Relaxed structures from a DFT study of these cases:
- a 2-atom In cluster on bare TaC(100)
- a single In adatom on bare TaC(100)
- a 3-atom In cluster on bare TaC(100)
- a 4-atom In cluster on bare TaC(100)
- a 5-atom In cluster on bare TaC(100)
- a 6-atom In cluster on bare TaC(100)

They can include metastable forms and reference structures, such as a clean host or a free molecule. Learned potentials proposed many of the starting structures, and made any amorphous part.

A slab (C52In5Ta52), relaxed in r2SCAN+rVV10 with the first 52 atoms held:
109
Lattice="11.3545 0 0 0 11.3545 0 0 0 25.2" pbc="T T F"
C 0 0 2
Ta 2.184 0.437 2
C 4.367 0.873 2
Ta 6.551 1.31 2
C 8.734 1.747 2
Ta 10.918 2.184 2
C 1.747 2.62 2
Ta 3.93 3.057 2
C 6.114 3.494 2
Ta 8.298 3.93 2
C 10.481 4.367 2
Ta 1.31 4.804 2
C 3.494 5.24 2
Ta 5.677 5.677 2
C 7.861 6.114 2
Ta 10.044 6.551 2
C 0.873 6.987 2
Ta 3.057 7.424 2
C 5.24 7.861 2
Ta 7.424 8.298 2
C 9.608 8.734 2
Ta 0.437 9.171 2
C 2.62 9.608 2
Ta 4.804 10.044 2
C 6.987 10.481 2
Ta 9.171 10.918 2
Ta 0 0 4.227
C 2.184 0.437 4.227
Ta 4.367 0.873 4.227
C 6.551 1.31 4.227
Ta 8.734 1.747 4.227
C 10.918 2.184 4.227
Ta 1.747 2.62 4.227
C 3.93 3.057 4.227
Ta 6.114 3.494 4.227
C 8.298 3.93 4.227
Ta 10.481 4.367 4.227
C 1.31 4.804 4.227
Ta 3.494 5.24 4.227
C 5.677 5.677 4.227
Ta 7.861 6.114 4.227
C 10.044 6.551 4.227
Ta 0.873 6.987 4.227
C 3.057 7.424 4.227
Ta 5.24 7.861 4.227
C 7.424 8.298 4.227
Ta 9.608 8.734 4.227
C 0.437 9.171 4.227
Ta 2.62 9.608 4.227
C 4.804 10.044 4.227
Ta 6.987 10.481 4.227
C 9.171 10.918 4.227
Ta 2.191 0.447 6.404
Ta 10.921 2.193 6.403
Ta 3.932 3.063 6.447
Ta 8.3 3.932 6.443
Ta 1.307 4.799 6.415
Ta 5.683 5.675 6.449
Ta 3.055 7.417 6.399
Ta 7.424 8.303 6.411
Ta 0.428 9.16 6.398
Ta 4.816 10.044 6.406
Ta 9.161 10.914 6.406
C 0 -0.001 6.478
C 4.368 0.876 6.478
Ta 6.546 1.313 6.454
C 8.734 1.749 6.481
C 1.748 2.619 6.484
C 6.113 3.494 6.465
C 10.48 4.369 6.48
C 3.494 5.239 6.478
C 7.861 6.113 6.474
Ta 10.04 6.542 6.467
C 0.875 6.983 6.483
C 5.241 7.861 6.484
C 9.603 8.735 6.487
C 2.619 9.605 6.476
C 6.989 10.48 6.487
Ta 2.611 9.602 8.546
Ta 0.01 11.347 8.548
Ta 4.347 0.839 8.576
Ta 8.771 1.726 8.581
Ta 1.735 2.61 8.588
Ta 6.115 3.495 8.589
Ta 10.513 4.349 8.59
Ta 3.467 5.26 8.579
Ta 7.847 6.149 8.588
Ta 0.887 6.99 8.577
Ta 5.227 7.883 8.582
Ta 9.605 8.756 8.58
Ta 6.989 10.47 8.585
C 2.18 0.424 8.716
C 6.555 1.317 8.679
C 10.93 2.172 8.729
C 3.935 3.057 8.651
C 8.303 3.932 8.654
C 1.313 4.801 8.722
C 5.674 5.681 8.674
C 10.041 6.543 8.678
C 3.046 7.43 8.719
C 7.418 8.311 8.718
C 0.441 9.175 8.717
C 4.796 10.041 8.727
C 9.179 10.914 8.724
In 3.866 3.05 11.047
In 6.546 1.28 11.105
In 8.323 3.98 11.053
In 5.612 5.742 11.101
In 10.117 6.617 11.069

A slab (C52In5Ta52), relaxed in r2SCAN+rVV10 with the first 52 atoms held:
109
Lattice="11.3545 0 0 0 11.3545 0 0 0 25.2" pbc="T T F"
C 0 0 2
Ta 2.184 0.437 2
C 4.367 0.873 2
Ta 6.551 1.31 2
C 8.734 1.747 2
Ta 10.918 2.184 2
C 1.747 2.62 2
Ta 3.93 3.057 2
C 6.114 3.494 2
Ta 8.298 3.93 2
C 10.481 4.367 2
Ta 1.31 4.804 2
C 3.494 5.24 2
Ta 5.677 5.677 2
C 7.861 6.114 2
Ta 10.044 6.551 2
C 0.873 6.987 2
Ta 3.057 7.424 2
C 5.24 7.861 2
Ta 7.424 8.298 2
C 9.608 8.734 2
Ta 0.437 9.171 2
C 2.62 9.608 2
Ta 4.804 10.044 2
C 6.987 10.481 2
Ta 9.171 10.918 2
Ta 0 0 4.227
C 2.184 0.437 4.227
Ta 4.367 0.873 4.227
C 6.551 1.31 4.227
Ta 8.734 1.747 4.227
C 10.918 2.184 4.227
Ta 1.747 2.62 4.227
C 3.93 3.057 4.227
Ta 6.114 3.494 4.227
C 8.298 3.93 4.227
Ta 10.481 4.367 4.227
C 1.31 4.804 4.227
Ta 3.494 5.24 4.227
C 5.677 5.677 4.227
Ta 7.861 6.114 4.227
C 10.044 6.551 4.227
Ta 0.873 6.987 4.227
C 3.057 7.424 4.227
Ta 5.24 7.861 4.227
C 7.424 8.298 4.227
Ta 9.608 8.734 4.227
C 0.437 9.171 4.227
Ta 2.62 9.608 4.227
C 4.804 10.044 4.227
Ta 6.987 10.481 4.227
C 9.171 10.918 4.227
Ta 2.183 0.437 6.384
Ta 6.567 1.309 6.412
Ta 10.9 2.188 6.405
Ta 3.934 3.075 6.405
Ta 1.31 4.821 6.412
Ta 3.055 7.407 6.412
Ta 0.432 9.153 6.405
Ta 4.821 10.04 6.405
Ta 9.153 10.919 6.412
C 4.369 0.876 6.475
C 8.734 1.748 6.491
C 1.744 2.622 6.475
C 6.113 3.496 6.48
Ta 8.289 3.933 6.453
C 10.478 4.367 6.48
C 3.494 5.24 6.491
Ta 5.679 5.684 6.453
C 7.86 6.114 6.48
Ta 10.041 6.543 6.453
C 0.872 6.987 6.491
C 5.242 7.862 6.48
Ta 7.431 8.295 6.453
C 9.608 8.732 6.48
C 2.622 9.606 6.475
C 6.987 10.48 6.491
C 11.352 11.352 6.475
Ta 0.009 0.007 8.544
Ta 4.357 0.867 8.545
Ta 1.753 2.611 8.545
Ta 2.613 9.617 8.544
Ta 8.747 1.723 8.605
Ta 6.09 3.453 8.574
Ta 10.521 4.343 8.573
Ta 3.47 5.227 8.605
Ta 7.86 6.114 8.64
Ta 0.896 7.001 8.605
Ta 5.199 7.885 8.573
Ta 9.631 8.775 8.573
Ta 6.973 10.505 8.605
C 2.183 0.437 8.717
C 6.539 1.3 8.729
C 10.93 2.177 8.713
C 3.924 3.044 8.713
C 8.294 3.938 8.659
C 1.32 4.793 8.729
C 5.684 5.681 8.659
C 10.036 6.548 8.659
C 3.046 7.435 8.729
C 7.427 8.29 8.659
C 0.442 9.184 8.713
C 4.791 10.051 8.713
C 9.182 10.928 8.729
In 8.337 3.709 11.026
In 5.456 5.635 11.026
In 10.268 6.589 11.026
In 7.383 8.52 11.026
In 7.862 6.116 12.821

A slab (C52In5Ta52), relaxed in RPBE with the first 52 atoms held:
109
Lattice="11.3545 0 0 0 11.3545 0 0 0 25.2" pbc="T T F"
C 0 0 2
Ta 2.184 0.437 2
C 4.367 0.873 2
Ta 6.551 1.31 2
C 8.734 1.747 2
Ta 10.918 2.184 2
C 1.747 2.62 2
Ta 3.93 3.057 2
C 6.114 3.494 2
Ta 8.298 3.93 2
C 10.481 4.367 2
Ta 1.31 4.804 2
C 3.494 5.24 2
Ta 5.677 5.677 2
C 7.861 6.114 2
Ta 10.044 6.551 2
C 0.873 6.987 2
Ta 3.057 7.424 2
C 5.24 7.861 2
Ta 7.424 8.298 2
C 9.608 8.734 2
Ta 0.437 9.171 2
C 2.62 9.608 2
Ta 4.804 10.044 2
C 6.987 10.481 2
Ta 9.171 10.918 2
Ta 0 0 4.227
C 2.184 0.437 4.227
Ta 4.367 0.873 4.227
C 6.551 1.31 4.227
Ta 8.734 1.747 4.227
C 10.918 2.184 4.227
Ta 1.747 2.62 4.227
C 3.93 3.057 4.227
Ta 6.114 3.494 4.227
C 8.298 3.93 4.227
Ta 10.481 4.367 4.227
C 1.31 4.804 4.227
Ta 3.494 5.24 4.227
C 5.677 5.677 4.227
Ta 7.861 6.114 4.227
C 10.044 6.551 4.227
Ta 0.873 6.987 4.227
C 3.057 7.424 4.227
Ta 5.24 7.861 4.227
C 7.424 8.298 4.227
Ta 9.608 8.734 4.227
C 0.437 9.171 4.227
Ta 2.62 9.608 4.227
C 4.804 10.044 4.227
Ta 6.987 10.481 4.227
C 9.171 10.918 4.227
Ta 2.19 0.445 6.434
Ta 10.918 2.192 6.434
Ta 1.309 4.8 6.444
Ta 3.058 7.417 6.429
Ta 7.426 8.297 6.439
Ta 0.43 9.162 6.43
Ta 4.811 10.047 6.435
Ta 9.163 10.917 6.434
C 0 0 6.502
C 4.368 0.876 6.51
Ta 6.546 1.315 6.48
C 8.733 1.749 6.512
C 1.747 2.619 6.511
Ta 3.933 3.062 6.476
C 6.113 3.494 6.506
Ta 8.298 3.931 6.474
C 10.48 4.369 6.512
C 3.495 5.239 6.51
Ta 5.682 5.672 6.477
C 7.861 6.112 6.51
Ta 10.04 6.543 6.49
C 0.875 6.984 6.511
C 5.242 7.861 6.511
C 9.604 8.735 6.514
C 2.619 9.606 6.502
C 6.988 10.48 6.512
Ta 4.351 0.847 8.634
Ta 8.762 1.73 8.638
Ta 1.732 2.611 8.636
Ta 10.509 4.353 8.645
Ta 3.474 5.256 8.636
Ta 7.85 6.138 8.649
Ta 0.89 6.991 8.627
Ta 5.231 7.883 8.628
Ta 9.605 8.753 8.629
Ta 2.613 9.604 8.598
Ta 6.99 10.468 8.631
Ta 0.007 11.347 8.6
C 3.931 3.057 8.733
Ta 6.115 3.494 8.658
C 8.303 3.932 8.734
C 2.178 0.425 8.787
C 6.553 1.313 8.757
C 10.928 2.172 8.797
C 1.312 4.803 8.794
C 5.675 5.683 8.757
C 10.044 6.546 8.76
C 3.048 7.431 8.788
C 7.42 8.311 8.786
C 0.441 9.176 8.789
C 4.796 10.041 8.794
C 9.178 10.913 8.793
In 3.799 3.037 11.221
In 8.369 3.933 11.227
In 10.159 6.666 11.244
In 6.536 1.199 11.291
In 5.612 5.784 11.285

A slab (C52In5Ta52), relaxed in PBEsol with the first 52 atoms held:
109
Lattice="11.3545 0 0 0 11.3545 0 0 0 25.2" pbc="T T F"
C 0 0 2
Ta 2.184 0.437 2
C 4.367 0.873 2
Ta 6.551 1.31 2
C 8.734 1.747 2
Ta 10.918 2.184 2
C 1.747 2.62 2
Ta 3.93 3.057 2
C 6.114 3.494 2
Ta 8.298 3.93 2
C 10.481 4.367 2
Ta 1.31 4.804 2
C 3.494 5.24 2
Ta 5.677 5.677 2
C 7.861 6.114 2
Ta 10.044 6.551 2
C 0.873 6.987 2
Ta 3.057 7.424 2
C 5.24 7.861 2
Ta 7.424 8.298 2
C 9.608 8.734 2
Ta 0.437 9.171 2
C 2.62 9.608 2
Ta 4.804 10.044 2
C 6.987 10.481 2
Ta 9.171 10.918 2
Ta 0 0 4.227
C 2.184 0.437 4.227
Ta 4.367 0.873 4.227
C 6.551 1.31 4.227
Ta 8.734 1.747 4.227
C 10.918 2.184 4.227
Ta 1.747 2.62 4.227
C 3.93 3.057 4.227
Ta 6.114 3.494 4.227
C 8.298 3.93 4.227
Ta 10.481 4.367 4.227
C 1.31 4.804 4.227
Ta 3.494 5.24 4.227
C 5.677 5.677 4.227
Ta 7.861 6.114 4.227
C 10.044 6.551 4.227
Ta 0.873 6.987 4.227
C 3.057 7.424 4.227
Ta 5.24 7.861 4.227
C 7.424 8.298 4.227
Ta 9.608 8.734 4.227
C 0.437 9.171 4.227
Ta 2.62 9.608 4.227
C 4.804 10.044 4.227
Ta 6.987 10.481 4.227
C 9.171 10.918 4.227
Ta 2.189 0.447 6.397
Ta 6.546 1.314 6.436
Ta 10.921 2.191 6.394
Ta 3.932 3.063 6.432
C 6.113 3.496 6.449
Ta 8.301 3.933 6.431
Ta 1.308 4.801 6.406
Ta 5.681 5.678 6.431
Ta 10.043 6.543 6.444
Ta 3.057 7.419 6.393
Ta 7.425 8.304 6.402
Ta 0.429 9.16 6.394
Ta 4.815 10.047 6.397
Ta 9.162 10.915 6.398
C 4.367 0.876 6.462
C 8.734 1.75 6.464
C 1.747 2.621 6.466
C 10.482 4.367 6.463
C 3.494 5.241 6.462
C 7.862 6.116 6.458
C 0.878 6.984 6.467
C 5.242 7.864 6.468
C 9.603 8.735 6.47
C 2.62 9.607 6.459
C 6.989 10.482 6.471
C 0 11.353 6.461
Ta 2.612 9.604 8.524
Ta 0.009 11.347 8.525
Ta 4.348 0.843 8.553
Ta 8.768 1.73 8.557
Ta 1.736 2.612 8.561
C 3.935 3.059 8.632
Ta 6.117 3.497 8.559
C 8.303 3.934 8.637
Ta 10.511 4.349 8.563
Ta 3.47 5.26 8.555
Ta 7.848 6.146 8.561
C 10.041 6.542 8.649
Ta 0.888 6.992 8.554
Ta 5.228 7.883 8.557
Ta 9.605 8.755 8.556
Ta 6.989 10.471 8.561
C 2.179 0.426 8.696
C 6.553 1.32 8.652
C 10.929 2.172 8.706
C 1.313 4.802 8.703
C 5.675 5.681 8.65
C 3.047 7.431 8.698
C 7.419 8.312 8.697
C 0.441 9.176 8.699
C 4.796 10.042 8.705
C 9.178 10.914 8.702
In 3.887 3.052 11.011
In 8.322 3.976 11.022
In 10.105 6.627 11.025
In 6.551 1.273 11.058
In 5.62 5.746 11.06

A slab (C52In5Ta52), relaxed in RPBE with the first 52 atoms held:
109
Lattice="11.3545 0 0 0 11.3545 0 0 0 25.2" pbc="T T F"
C 0 0 2
Ta 2.184 0.437 2
C 4.367 0.873 2
Ta 6.551 1.31 2
C 8.734 1.747 2
Ta 10.918 2.184 2
C 1.747 2.62 2
Ta 3.93 3.057 2
C 6.114 3.494 2
Ta 8.298 3.93 2
C 10.481 4.367 2
Ta 1.31 4.804 2
C 3.494 5.24 2
Ta 5.677 5.677 2
C 7.861 6.114 2
Ta 10.044 6.551 2
C 0.873 6.987 2
Ta 3.057 7.424 2
C 5.24 7.861 2
Ta 7.424 8.298 2
C 9.608 8.734 2
Ta 0.437 9.171 2
C 2.62 9.608 2
Ta 4.804 10.044 2
C 6.987 10.481 2
Ta 9.171 10.918 2
Ta 0 0 4.227
C 2.184 0.437 4.227
Ta 4.367 0.873 4.227
C 6.551 1.31 4.227
Ta 8.734 1.747 4.227
C 10.918 2.184 4.227
Ta 1.747 2.62 4.227
C 3.93 3.057 4.227
Ta 6.114 3.494 4.227
C 8.298 3.93 4.227
Ta 10.481 4.367 4.227
C 1.31 4.804 4.227
Ta 3.494 5.24 4.227
C 5.677 5.677 4.227
Ta 7.861 6.114 4.227
C 10.044 6.551 4.227
Ta 0.873 6.987 4.227
C 3.057 7.424 4.227
Ta 5.24 7.861 4.227
C 7.424 8.298 4.227
Ta 9.608 8.734 4.227
C 0.437 9.171 4.227
Ta 2.62 9.608 4.227
C 4.804 10.044 4.227
Ta 6.987 10.481 4.227
C 9.171 10.918 4.227
Ta 2.183 0.437 6.415
Ta 6.563 1.311 6.442
Ta 10.903 2.188 6.436
Ta 3.935 3.071 6.436
Ta 1.309 4.816 6.443
Ta 3.057 7.411 6.442
Ta 0.432 9.157 6.436
Ta 4.818 10.04 6.436
Ta 9.158 10.917 6.443
C 4.368 0.875 6.501
C 8.734 1.747 6.516
C 1.745 2.622 6.501
C 6.114 3.495 6.511
Ta 8.293 3.931 6.482
C 10.479 4.367 6.511
C 3.494 5.24 6.516
Ta 5.677 5.682 6.481
C 7.86 6.114 6.514
Ta 10.043 6.546 6.482
C 0.873 6.987 6.517
C 5.242 7.861 6.511
Ta 7.429 8.297 6.481
C 9.607 8.732 6.511
C 2.622 9.606 6.501
C 6.987 10.481 6.516
C 11.353 11.353 6.501
Ta 0.008 0.005 8.598
Ta 4.359 0.869 8.598
Ta 1.752 2.612 8.598
Ta 6.093 3.46 8.632
Ta 10.515 4.346 8.633
Ta 5.207 7.882 8.632
Ta 9.629 8.768 8.633
Ta 2.616 9.616 8.598
Ta 8.745 1.724 8.653
C 8.295 3.936 8.738
Ta 3.471 5.229 8.653
C 5.683 5.68 8.738
Ta 7.861 6.114 8.686
C 10.038 6.548 8.738
Ta 0.896 6.999 8.653
C 7.427 8.292 8.738
Ta 6.976 10.504 8.652
C 2.183 0.437 8.79
C 6.54 1.302 8.798
C 10.929 2.176 8.785
C 3.923 3.046 8.785
C 1.319 4.793 8.799
C 3.048 7.435 8.799
C 0.444 9.182 8.784
C 4.793 10.052 8.784
C 9.182 10.926 8.798
In 8.346 3.663 11.186
In 5.409 5.63 11.188
In 10.31 6.602 11.187
In 7.375 8.565 11.188
In 7.861 6.114 13.126

A slab (C52In5Ta52), relaxed in PBEsol with the first 52 atoms held:
109
Lattice="11.3545 0 0 0 11.3545 0 0 0 25.2" pbc="T T F"
C 0 0 2
Ta 2.184 0.437 2
C 4.367 0.873 2
Ta 6.551 1.31 2
C 8.734 1.747 2
Ta 10.918 2.184 2
C 1.747 2.62 2
Ta 3.93 3.057 2
C 6.114 3.494 2
Ta 8.298 3.93 2
C 10.481 4.367 2
Ta 1.31 4.804 2
C 3.494 5.24 2
Ta 5.677 5.677 2
C 7.861 6.114 2
Ta 10.044 6.551 2
C 0.873 6.987 2
Ta 3.057 7.424 2
C 5.24 7.861 2
Ta 7.424 8.298 2
C 9.608 8.734 2
Ta 0.437 9.171 2
C 2.62 9.608 2
Ta 4.804 10.044 2
C 6.987 10.481 2
Ta 9.171 10.918 2
Ta 0 0 4.227
C 2.184 0.437 4.227
Ta 4.367 0.873 4.227
C 6.551 1.31 4.227
Ta 8.734 1.747 4.227
C 10.918 2.184 4.227
Ta 1.747 2.62 4.227
C 3.93 3.057 4.227
Ta 6.114 3.494 4.227
C 8.298 3.93 4.227
Ta 10.481 4.367 4.227
C 1.31 4.804 4.227
Ta 3.494 5.24 4.227
C 5.677 5.677 4.227
Ta 7.861 6.114 4.227
C 10.044 6.551 4.227
Ta 0.873 6.987 4.227
C 3.057 7.424 4.227
Ta 5.24 7.861 4.227
C 7.424 8.298 4.227
Ta 9.608 8.734 4.227
C 0.437 9.171 4.227
Ta 2.62 9.608 4.227
C 4.804 10.044 4.227
Ta 6.987 10.481 4.227
C 9.171 10.918 4.227
Ta 2.184 0.437 6.379
Ta 6.567 1.308 6.401
Ta 10.903 2.189 6.396
Ta 3.938 3.073 6.396
Ta 8.296 3.934 6.437
Ta 1.314 4.819 6.401
Ta 5.682 5.68 6.436
Ta 10.042 6.547 6.437
Ta 3.056 7.409 6.401
Ta 7.428 8.294 6.436
Ta 0.431 9.155 6.396
Ta 4.82 10.038 6.396
Ta 9.156 10.92 6.401
C 4.37 0.875 6.457
C 8.735 1.748 6.47
C 1.746 2.623 6.457
C 6.118 3.493 6.464
C 10.483 4.37 6.464
C 3.496 5.24 6.47
C 7.862 6.114 6.459
C 0.874 6.987 6.47
C 5.241 7.858 6.464
C 9.606 8.734 6.464
C 2.622 9.605 6.457
C 6.988 10.48 6.47
C 11.353 11.353 6.457
Ta 0.01 0.006 8.521
Ta 4.359 0.867 8.521
Ta 1.754 2.611 8.521
Ta 2.615 9.617 8.521
Ta 8.747 1.724 8.571
Ta 6.092 3.455 8.553
C 8.295 3.937 8.637
Ta 10.52 4.344 8.554
Ta 3.472 5.228 8.571
C 5.685 5.68 8.637
Ta 7.862 6.114 8.6
C 10.038 6.548 8.637
Ta 0.897 7 8.571
Ta 5.203 7.883 8.554
C 7.428 8.29 8.637
Ta 9.631 8.773 8.554
Ta 6.976 10.503 8.571
C 2.184 0.437 8.697
C 6.541 1.301 8.707
C 10.93 2.176 8.692
C 3.924 3.046 8.693
C 1.321 4.793 8.707
C 3.048 7.435 8.706
C 0.445 9.182 8.692
C 4.793 10.051 8.692
C 9.182 10.927 8.707
In 8.336 3.726 10.986
In 5.474 5.638 10.986
In 10.249 6.588 10.986
In 7.387 8.5 10.986
In 7.862 6.115 12.802

A slab (C52In6Ta52), relaxed in r2SCAN+rVV10 with the first 52 atoms held:
110
Lattice="11.3545 0 0 0 11.3545 0 0 0 25.2" pbc="T T F"
C 0 0 2
Ta 2.184 0.437 2
C 4.367 0.873 2
Ta 6.551 1.31 2
C 8.734 1.747 2
Ta 10.918 2.184 2
C 1.747 2.62 2
Ta 3.93 3.057 2
C 6.114 3.494 2
Ta 8.298 3.93 2
C 10.481 4.367 2
Ta 1.31 4.804 2
C 3.494 5.24 2
Ta 5.677 5.677 2
C 7.861 6.114 2
Ta 10.044 6.551 2
C 0.873 6.987 2
Ta 3.057 7.424 2
C 5.24 7.861 2
Ta 7.424 8.298 2
C 9.608 8.734 2
Ta 0.437 9.171 2
C 2.62 9.608 2
Ta 4.804 10.044 2
C 6.987 10.481 2
Ta 9.171 10.918 2
Ta 0 0 4.227
C 2.184 0.437 4.227
Ta 4.367 0.873 4.227
C 6.551 1.31 4.227
Ta 8.734 1.747 4.227
C 10.918 2.184 4.227
Ta 1.747 2.62 4.227
C 3.93 3.057 4.227
Ta 6.114 3.494 4.227
C 8.298 3.93 4.227
Ta 10.481 4.367 4.227
C 1.31 4.804 4.227
Ta 3.494 5.24 4.227
C 5.677 5.677 4.227
Ta 7.861 6.114 4.227
C 10.044 6.551 4.227
Ta 0.873 6.987 4.227
C 3.057 7.424 4.227
Ta 5.24 7.861 4.227
C 7.424 8.298 4.227
Ta 9.608 8.734 4.227
C 0.437 9.171 4.227
Ta 2.62 9.608 4.227
C 4.804 10.044 4.227
Ta 6.987 10.481 4.227
C 9.171 10.918 4.227
Ta 6.545 1.314 6.444
Ta 10.917 2.187 6.411
Ta 3.929 3.054 6.447
Ta 8.296 3.929 6.443
Ta 1.307 4.804 6.401
Ta 10.046 6.553 6.415
Ta 3.057 7.423 6.411
Ta 7.426 8.298 6.4
Ta 4.804 10.038 6.405
Ta 9.174 10.919 6.408
C 11.353 0.001 6.473
Ta 2.181 0.433 6.456
C 4.366 0.871 6.48
C 8.731 1.751 6.473
C 1.746 2.618 6.483
C 6.115 3.492 6.465
C 10.48 4.37 6.483
C 3.493 5.237 6.482
Ta 5.68 5.67 6.452
C 7.863 6.113 6.476
C 0.877 6.987 6.487
C 5.241 7.859 6.484
C 9.606 8.74 6.484
Ta 0.442 9.178 6.457
C 2.622 9.604 6.477
C 6.987 10.481 6.483
Ta 11.324 0.021 8.584
Ta 4.376 0.837 8.59
Ta 8.749 1.73 8.578
Ta 1.711 2.639 8.589
Ta 6.114 3.492 8.585
C 8.293 3.934 8.648
Ta 10.49 4.379 8.588
Ta 3.467 5.255 8.583
Ta 7.885 6.149 8.573
Ta 0.871 6.976 8.582
Ta 5.248 7.866 8.58
Ta 9.598 8.743 8.581
Ta 2.651 9.577 8.587
Ta 6.996 10.462 8.582
C 2.18 0.436 8.665
C 6.55 1.307 8.672
C 10.909 2.189 8.723
C 3.919 3.045 8.679
C 1.301 4.811 8.738
C 5.676 5.669 8.68
C 10.046 6.559 8.718
C 3.065 7.42 8.718
C 7.434 8.303 8.732
C 0.445 9.182 8.666
C 4.812 10.027 8.719
C 9.17 10.923 8.711
In 2.103 0.373 11.04
In 8.368 3.954 11.045
In 6.626 1.26 11.1
In 3.946 3.008 11.121
In 5.694 5.735 11.105
In 0.376 9.107 11.058

A slab (C52In6Ta52), relaxed in r2SCAN+rVV10 with the first 52 atoms held:
110
Lattice="11.3545 0 0 0 11.3545 0 0 0 25.2" pbc="T T F"
C 0 0 2
Ta 2.184 0.437 2
C 4.367 0.873 2
Ta 6.551 1.31 2
C 8.734 1.747 2
Ta 10.918 2.184 2
C 1.747 2.62 2
Ta 3.93 3.057 2
C 6.114 3.494 2
Ta 8.298 3.93 2
C 10.481 4.367 2
Ta 1.31 4.804 2
C 3.494 5.24 2
Ta 5.677 5.677 2
C 7.861 6.114 2
Ta 10.044 6.551 2
C 0.873 6.987 2
Ta 3.057 7.424 2
C 5.24 7.861 2
Ta 7.424 8.298 2
C 9.608 8.734 2
Ta 0.437 9.171 2
C 2.62 9.608 2
Ta 4.804 10.044 2
C 6.987 10.481 2
Ta 9.171 10.918 2
Ta 0 0 4.227
C 2.184 0.437 4.227
Ta 4.367 0.873 4.227
C 6.551 1.31 4.227
Ta 8.734 1.747 4.227
C 10.918 2.184 4.227
Ta 1.747 2.62 4.227
C 3.93 3.057 4.227
Ta 6.114 3.494 4.227
C 8.298 3.93 4.227
Ta 10.481 4.367 4.227
C 1.31 4.804 4.227
Ta 3.494 5.24 4.227
C 5.677 5.677 4.227
Ta 7.861 6.114 4.227
C 10.044 6.551 4.227
Ta 0.873 6.987 4.227
C 3.057 7.424 4.227
Ta 5.24 7.861 4.227
C 7.424 8.298 4.227
Ta 9.608 8.734 4.227
C 0.437 9.171 4.227
Ta 2.62 9.608 4.227
C 4.804 10.044 4.227
Ta 6.987 10.481 4.227
C 9.171 10.918 4.227
Ta 2.186 0.435 6.449
Ta 10.915 2.187 6.401
Ta 3.93 3.06 6.409
Ta 8.297 3.93 6.411
Ta 1.31 4.801 6.409
Ta 5.68 5.674 6.401
Ta 3.054 7.426 6.449
Ta 7.429 8.299 6.41
Ta 0.434 9.168 6.438
Ta 4.806 10.047 6.438
Ta 9.166 10.916 6.41
C 4.368 0.873 6.472
Ta 6.546 1.306 6.459
C 8.736 1.745 6.484
C 1.746 2.621 6.483
C 6.111 3.496 6.487
C 10.484 4.365 6.487
C 3.495 5.239 6.483
C 7.859 6.116 6.484
Ta 10.049 6.555 6.459
C 0.872 6.987 6.472
C 5.242 7.863 6.479
C 9.61 8.731 6.476
C 2.62 9.608 6.469
C 6.985 10.485 6.476
C 11.353 11.352 6.479
Ta 11.324 0.02 8.579
Ta 4.355 0.908 8.581
Ta 8.742 1.752 8.58
Ta 1.74 2.636 8.58
Ta 6.115 3.516 8.581
Ta 10.48 4.344 8.581
Ta 3.5 5.224 8.58
Ta 7.853 6.109 8.58
Ta 0.886 6.953 8.581
Ta 5.271 7.841 8.579
Ta 9.584 8.751 8.589
C 0.436 9.168 8.647
Ta 2.62 9.608 8.587
C 4.804 10.048 8.647
Ta 7.011 10.464 8.589
C 2.176 0.433 8.695
C 6.547 1.304 8.673
C 10.909 2.187 8.729
C 3.923 3.067 8.72
C 8.297 3.93 8.717
C 1.317 4.794 8.72
C 5.686 5.673 8.729
C 10.048 6.557 8.673
C 3.064 7.428 8.694
C 7.425 8.297 8.724
C 9.17 10.918 8.724
In 0.39 9.114 11.039
In 4.851 10.101 11.039
In 2.132 0.492 11.15
In 6.602 1.392 11.067
In 9.993 6.468 11.067
In 3.109 7.369 11.15
